DFT results

Q: What does HSE06+D3(BJ) give for SnTaVS<sub>6</sub> (space group P312, trigonal)?
A: The largest local spin magnetic moment μ<sub>spin</sub> is 1.704 μB.

Task: estimate the LDA result for PrSCl (space group P4/nmm, tetragonal).
Answer: largest local spin magnetic moment μ<sub>spin</sub> 2.018 μB

Task: estimate the r2SCAN result for ScFeCr<sub>2</sub>O<sub>6</sub> (space group R3, rhombohedral) (remark: not the ground state).
Answer: largest local spin magnetic moment μ<sub>spin</sub> 4.136 μB and median energy of optical excitations 6.160 eV

Task: estimate the r2SCAN result for FeNiHf<sub>2</sub>O<sub>6</sub> (space group R3, rhombohedral) (remark: doubtful: the run may have ended in a false, metastable or unconverged electronic or spin state).
Answer: largest local spin magnetic moment μ<sub>spin</sub> 3.707 μB